AgSc4Zr(110) surface in P4/mmm, tetragonal, d_slab = 9.0 Å by GGA-PBEsol -> work function 3.19 eV
SO3 (sulfur trioxide) in P2_1/c, monoclinic, Ni_{S}, 1 out of 8 by LDA+U -> net spin moment of the cell 2 μB, largest spin moment on one atom 0.757 μB
SiW2 in I4/mcm, tetragonal, Ga_{Si}, 1 out of 8 by r2SCAN meta-GGA -> lattice constant a 5.958 Å, lattice constant c 4.907 Å, mean distance from the doped site to its 10 nearest neighbours 2.566 Å, change in volume per atom 0.728 %
V3Al2C in P4132, B substituting for C, 25% B by r2SCAN meta-GGA -> lattice constant a 6.664 Å, mean distance from the doped site to its 6 nearest neighbours 2.141 Å, change in volume per atom 1.110 %
Ag5Au3(100) surface in I-4m2, tetragonal, d_slab = 4.1 Å by HSE06 hybrid DFT -> theoretical band gap 0.00 eV
AsBaBiCu(100) surface in P4/nmm, tetragonal, d_slab = 6.5 Å by r2SCAN meta-GGA (remark: doubtful) -> density of states within about 0.2 eV of the Fermi level 0.723 states/eV per atom
LaRhPdGa2 in I-4m2, Ag substituting for Pd, 1 in 5 by MS-B86bl -> density of states within about 0.4 eV of the Fermi level 0.626 states/eV per atom
Co8Ge in I4/mmm, tetragonal, V_{Co} (q = 0) (next to 11 Co and 1 Ge), supercell of 27 atoms, under germanium-rich conditions by GGA-PBEsol -> formation energy 1.89 eV